crystal & symmetry & system & method & energy relative to the unstrained cell [meV/atom] & mean in-plane stress, positive in tension [GPa] \\
\hline
zinc-blende gallium antimonide & - & -1.2% biaxial strain in the (111) plane & DFT (PBEsol) & 3.717 & -1.505 \\
tetragonal SnCu$_4$ & I4/m & -0.8% biaxial strain in the (001) plane & PET-MAD-S 1.6 (machine-learned potential) & 0.402 & -0.754 \\
NiAs-type barium monoxide & - & +1% biaxial strain in the (10-10) plane & AM05 & 1.786 & 1.379 \\
Y2C3N6 & C2/m & -4.5% biaxial strain in the (001) plane, other dimensions held & PET-OMAD-S (machine-learned potential) & 33.73 & -10.59 \\